Computed values

With DFT (r2SCAN), we obtain for TaPd5Al4 (P4/mmm) a formation energy from the elements of -0.76 eV/atom. Calculations on Ca3MgAg2 (P4/mmm) with DFT (r2SCAN) yield a formation energy from the elements of -0.20 eV/atom. Calculations on Au3In2Bi (Cmcm) with DFT (PBEsol) yield a formation energy from the elements of -0.17 eV/atom. Calculations on Cd2Al8Sb2AsP5Se2 (Pm) with DFT (PBEsol) yield a formation energy from the elements of -0.42 eV/atom. With SevenNet-l3i5 (machine-learned potential), we obtain for La4PSe2S (I4/mmm) a formation energy from the elements of -1.97 eV/atom. With hybrid DFT (HSE06), we obtain for AuAg (P-3m1) (remark: doubtful: it includes the strain energy of another functional's geometry) a formation energy from the elements of -0.01 eV/atom. When Ag0.5Au0.5 (alloy, Fm-3m) is measured, the formation enthalpy is -0.95 kcal/mol, or -0.0412 eV/atom (solid solution). Calculations on Al2S3 (I41md) with r2SCAN+D3(BJ) (remark: doubtful: it includes the strain energy of another functional's geometry) yield a formation energy from the elements of -1.28 eV/atom. As measured, Al2S3 (P61) has a formation enthalpy of -172.9 kcal/mol (298 K, combustion microbomb calorimetry). Calculations on AgIn3P2Te2 (P-4m2) with hybrid DFT (HSE06) yield a formation energy from the elements of -0.35 eV/atom. With r2SCAN+D3(BJ), we obtain for Nb3Te5Se (Cm) a formation energy from the elements of -0.59 eV/atom. Calculations on BaIrRhB2 (I-4m2) with r2SCAN+SOC yield a formation energy from the elements of -0.60 eV/atom. Calculations on Hf3Ti2Sb3 (P63/mcm) with DFT (PBEsol) yield a formation energy from the elements of -0.57 eV/atom. Calculations on W3Mo2S6Se4 (Cm) with r2SCAN+rVV10 (remark: doubtful: it includes the strain energy of another functional's geometry) yield a formation energy from the elements of -0.87 eV/atom.